DFT results

Mg2Zr3TiC2 (P3m1) by r²SCAN -> magnetic moment 0.05 Bohr magnetons per atom
Na<sub>2</sub>CoH<sub>2</sub>P<sub>2</sub>O<sub>6</sub> (P2<sub>1</sub>2<sub>1</sub>2<sub>1</sub>, no. 19) by r2SCAN+U -> magnetic moment 0.00 Bohr magnetons per atom
Ni<sub>4</sub>MnV (C2/m, no. 12) by r²SCAN -> magnetic moment 0.42 Bohr magnetons per atom
MnN<sub>4</sub>H<sub>8</sub>Cl<sub>2</sub> (C2/m, no. 12) by r2SCAN+rVV10 -> magnetic moment 0.00 Bohr magnetons per atom
barium cerium niobate (#87) by r2SCAN+U -> magnetic moment 0.10 Bohr magnetons per atom
PuAgRbS<sub>3</sub> (P2<sub>1</sub>/m, no. 11) by r2SCAN+rVV10 -> magnetic moment 0.67 Bohr magnetons per atom
TlCaVBr6 (C2/c) by r2SCAN+U+rVV10 -> magnetic moment 0.22 Bohr magnetons per atom
UCaNaCl<sub>6</sub> (P-31c, no. 163) by r2SCAN+U -> magnetic moment 0.33 Bohr magnetons per atom
Zr6FeS2 (Pnnm) by r²SCAN -> magnetic moment 0.00 Bohr magnetons per atom
Pu<sub>2</sub>LaCs<sub>3</sub>Se<sub>6</sub> (C2/m, no. 12) by r2SCAN+rVV10 -> magnetic moment 0.00 Bohr magnetons per atom
Cu<sub>2</sub>Ba<sub>3</sub>F<sub>12</sub> (Pnnm, no. 58) by r²SCAN -> magnetic moment 0.00 Bohr magnetons per atom
Np<sub>2</sub>H<sub>2</sub>IBr<sub>3</sub> (P3m1, no. 156) by r2SCAN+rVV10 -> magnetic moment 0.00 Bohr magnetons per atom
VCrGdO<sub>6</sub> (Cc, no. 9) by r2SCAN+U -> magnetic moment 1.00 Bohr magnetons per atom
FeCuPb<sub>2</sub>Sr<sub>2</sub>O<sub>6</sub> (Pnc2, no. 30) by r2SCAN+U -> magnetic moment 0.00 Bohr magnetons per atom
Ga<sub>2</sub>Zn<sub>2</sub>V<sub>5</sub> (C2/m, no. 12) by r²SCAN -> magnetic moment 0.00 Bohr magnetons per atom
AuV<sub>3</sub> (Cmmm, no. 65) by r²SCAN -> magnetic moment 0.00 Bohr magnetons per atom